| crystal | space group | theory | V_MLIP (MLIP-relaxed geometry, not DFT-relaxed) [A^3/atom] | E_f (MLIP energy and geometry, not DFT-relaxed) [eV per atom] | energy relative to competing phases from a machine-learning potential, on a geometry optimized with the potential but not with DFT [meV atom⁻¹] |
|---|---|---|---|---|---|
| LiCo2Si | Fm-3m | a learned potential, on a structure that the potential relaxed and DFT didn't | 10.11 | -0.379 | -65 |
| KMn5O10 | Pnnm, orthorhombic | a learned potential, on a structure that the potential relaxed and DFT didn't | 11.64 | -1.872 | 73 |
| BiRhTm | P-62m, hexagonal | a learned potential, on a structure that the potential relaxed and DFT didn't | 21.25 | -0.793 | -73 |
| Lu3CrO6 | R3 | a learned potential, on a structure that the potential relaxed and DFT didn't | 12.39 | -3.508 | 98 |